Calculated properties

1. ZrAl [Cmcm], atomic site-swapping disorder, long-range order parameter 0.00, where 1 is ordered and 0 random: PBEsol (remark: the lattice partly rebuilt itself on relaxing; a cell changed shape, which a film might not allow) shortest distance from Al to the nearest Al 2.48 Å, shortest distance from Al to the nearest Zr 2.65 Å, shortest distance from Zr to the nearest Zr 2.69 Å